## tetragonal platinum silicide (space group P4/nmm)
r²SCAN results
C33: 442.6 GPa
C44: 98.48 GPa
VRH Poisson's ratio: 0.306
polycrystalline longitudinal elastic wave velocity vl: 4.942 km/s
transverse acoustic velocity vT in polycrystalline form: 2.613 km/s
Debye temperature from elastic constants: 356.2 K